First-principles data

At the optB88-vdW//r²SCAN+rVV10 level, the reaction O-H* + Ru(EtCp)2 → O-Ru(EtCp)* + EtCpH (Ru(EtCp)2 = bis(ethylcyclopentadienyl)ruthenium) on aminated monoclinic HfO2(001), with 3.8 bridging NH2 and 3.8 bridging OH per nm² (1.06 nm² cell) (remark: r2SCAN+rVV10 missed its lab check on barriers; a higher saddle may lie on the way; crowded by its periodic images; the slab has a lower form) shows an activation barrier from the adsorbed state of 2.25 eV and a transition-state level, with the zero of energy at the separated reactants of 1.12 eV.